- C (Fd-3m), Te on C's site, charge +2, no free-carrier scattering, 1e20 defects/cm³: PBEsol (partly with r²SCAN force constants) + T-matrix and Boltzmann transport (remark: the same calculation in r2SCAN missed its lab check on dopants that give free carriers; from a small supercell, whose images affect the defect strongly) mean phonon relaxation rate due to defect scattering at 4 THz 11 ns⁻¹, mean phonon relaxation rate due to defect scattering at 6 THz 780 ns⁻¹, mean phonon relaxation rate due to defect scattering at 8 THz 210 ns⁻¹, mean phonon relaxation rate due to defect scattering at 12 THz 73 ns⁻¹, mean phonon relaxation rate due to defect scattering at 16 THz 120 ns⁻¹, mean phonon relaxation rate due to defect scattering at 24 THz 100 ns⁻¹
- 4H-CSi (P6$_3$mc, hexagonal), H-for-C substitution, 4H, C k site, +1 charge state, off-center H, free-carrier scattering neglected, defect concentration 1×10²⁰ cm⁻³: HSE06 (partly with r²SCAN force constants) + T-matrix and Boltzmann transport (remark: the same calculation in r2SCAN missed its lab check on dopants that give free carriers; the defect's scattering is probably a little low; from a small supercell, whose images affect the defect strongly; rough, as an atom is too loosely held to be harmonic) mean phonon relaxation rate due to defect scattering at 2 THz 7.5 ns⁻¹, mean phonon relaxation rate due to defect scattering at 3 THz 130 ns⁻¹, mean phonon relaxation rate due to defect scattering at 4 THz 310 ns⁻¹, mean phonon relaxation rate due to defect scattering at 6 THz 110 ns⁻¹, mean phonon relaxation rate due to defect scattering at 8 THz 160 ns⁻¹, mean phonon relaxation rate due to defect scattering at 12 THz 120 ns⁻¹
- wurtzite OZn (P6$_3$mc, hexagonal), Y-for-Zn substitution, [defect] = 1×10²⁰ cm⁻³, q = +1, ignoring scattering from mobile carriers: PBEsol (partly with r²SCAN force constants) + T-matrix and Boltzmann transport (remark: the same calculation in r2SCAN missed its lab check on dopants that give free carriers; the defect's scattering is probably a little low; the longest shear waves are probably too slow) mean phonon relaxation rate due to defect scattering at 0.5 THz 0.33 ns⁻¹, mean phonon relaxation rate due to defect scattering at 1 THz 5.5 ns⁻¹
- zinc blende GeSi, Re-for-Si substitution, ordered cell, defect charge -1, defect density 1e20 cm⁻³, scattering by free carriers not included: r²SCAN + T-matrix and Boltzmann transport (remark: this method missed its lab check on dopants that give free carriers; the real, disordered material conducts heat much less well) mean phonon relaxation rate due to defect scattering at 0.5 THz 0.055 ns⁻¹, mean phonon relaxation rate due to defect scattering at 1 THz 1.2 ns⁻¹, mean phonon relaxation rate due to defect scattering at 1.5 THz 13 ns⁻¹, mean phonon relaxation rate due to defect scattering at 2 THz 180 ns⁻¹, mean phonon relaxation rate due to defect scattering at 3 THz 93 ns⁻¹, mean phonon relaxation rate due to defect scattering at 4 THz 60 ns⁻¹